Compound	Case	Functional	Remark	O 1s core-level binding energy (CLBE, Fermi-level reference, aligned to one measured peak) [eV]
pristine aluminum (111) substrate	O atom (bonded to C, and to Al of the surface) of intact adsorbed hexafluoroacetylacetone (enol), coverage 0.91 × 10¹⁴ cm⁻²	PBEsol ΔSCF on r2SCAN+rVV10 geometries	its lab check passed, but had no case like this	531.70